Simulation summary

Within r2SCAN meta-GGA, monoclinic (P21/c) ZrO2 with Sc on 12.5% of the cation sites and compensating vacancies on 3.12% of the O sites (clamped to the polar phase's (001) plane at 0% biaxial strain, in its own lowest orientation, one quasi-random Zr28Sc4O62 cell) (remark: not checked against measurements) is found to have a pseudocubic short-axis length of 5.074 Å, a second-longest pseudocubic lattice parameter of 5.251 Å and a longest cell edge in the pseudocubic setting of 5.321 Å. charge-compensated Mg-doped tetragonal Hf0.75Zr0.25O2 (P42/nmc) with Mg on 6.25% of cation sites and vacancies on 3.12% of O sites (stress-free, Hf23Zr7Mg2O62 SQS supercell, one configuration) was studied in r2SCAN meta-GGA (remark: not checked against measurements; the tetragonal cell is distorted, and is tetragonal only on average), where its pseudocubic short-axis length equals 5.080 Å, its second-longest pseudocubic lattice parameter equals 5.081 Å and its longest cell edge in the pseudocubic setting equals 5.161 Å.